## Mo3Rh (space group Pm-3n, No. 223)
DFT-r2SCAN results
ρ_calc: 10.67 g/cc
formation energy ΔEcp relative to the most competing phases: 111 meV/atom
cohesive energy per atom: 5.57 eV atom⁻¹
DOS at EF: 1.31 per eV per atom